First-principles data

According to TPSS, Y$_\text{Ca}$ (next to 4 Pb and 8 Sn) in tetragonal Ca$_{2}$Pb$_{3}$Sn$_{3}$ (space group #115) (25% Y substitution) (remark: doubtful) has an electronic density of states near the Fermi level (within about 0.4 eV) of 0.469 states/eV per atom.